tetragonal Co₂HfSi₂ in I4/mmm, #139, Sb-for-Si substitution, site fraction 1/10 by OFR2 (remark: doubtful: it includes the strain energy of another functional's geometry) => energy of substitution 2.4 eV